Simulation summary

r²SCAN+rVV10 gives the etch step (*O)Si(CH3)3 + FNO(g) → (*O)SiF(CH3)2 + CH3(NO)(g) (FNO replacing CH3) on α-cristobalite SiO2(101) with surface densities of 2.4 × 10^14 cm⁻² OSiMe3 and 2.4 × 10^14 cm⁻² OH (1.63 nm² cell) (remark: this method missed its lab check on barriers; a lower path may exist; a structure isn't fully relaxed) an activation energy of the reverse reaction, measured from the adsorbed products of 3.30 eV. rev-vdW-DF2//r²SCAN+rVV10 gives the etch step (*Si)SiF3 + H2O(g) → *SiH + SiF3(OH)(g) (H2O breaking the last Si-Si back bond; once the site has reacted with 2 F2) on (111) surface of silicon with every outermost atom terminated by a single fluorine atom (1.15 nm² cell) (remark: r2SCAN+rVV10 missed its lab check on barriers; an adsorbed atom starts beneath the surface; may include the relief of strain in an etched pit; other bonds change too) an activation energy of the reverse reaction starting from the adsorbed products of 1.97 eV.